Computed values

At the transition-state theory on r2SCAN+rVV10 level, bis(ethylcyclopentadienyl)ruthenium adsorbed on a full inhibitor layer of acetic acid (bound by AcOH + OH* → C2H3O2* + H2O; 3.4 per nm²), less one molecule per cell, on amorphous SiO2 with 4.1 OH/nm² (1.45 nm² cell) (remark: not checked against measurements; one patch of a glass that a learned potential made; the slab has a lower form; with estimated vibrations) shows an Arrhenius parameter E_a of molecular desorption at 250 °C of 0.64 eV, a log10 of the attempt frequency for molecular desorption in s⁻¹ at 250 °C of 18.2, a log10 of the first-order rate constant for molecular desorption in s⁻¹ at 150 °C of 10.6, a log10 of the first-order rate constant for molecular desorption in s⁻¹ at 250 °C of 12.0 and a log10 of the first-order rate constant for molecular desorption in s⁻¹ at 350 °C of 13.0.